compound; case; method; remark; interatomic distance between bonded Co and H atoms [angstrom]; smallest bond length d(Co–Co) [angstrom]; longest Co–Co bond length [angstrom]; Co–S(ads) bond length [angstrom]
uncovered (0001) face of cobalt; "surface Co atom (bonded to H and 9 Co, and to S of the adsorbate; 0.1 Å above the adsorbate-free surface's top heavy atom) beside reacted BuSH (split into C4H9S (on Co) and H (on Co)), adsorption density 1.19 nm⁻²"; r2SCAN+rVV10; other products may be lower; 1.73; 2.45; 2.54; 2.30